Compound & Case & Theory & Remark & XPS chemical shift ΔE$_{b}$ of the O 1s level relative to its mean in the defect-free film [eV] \\
\hline
amorphous InGaZnO4 (cooled at 270 K/ps) & O atom (neighbours Ga at 1.89 Å (which has 4 O), Zn at 1.99 Å (4 O), Zn at 2.02 Å (4 O), Ga at 2.08 Å (5 O)), defect-free, quenched sample 8 & HSE06 ΔSCF on r2SCAN geometries & not checked against measurements; a learned potential made the glass & 0.40 \\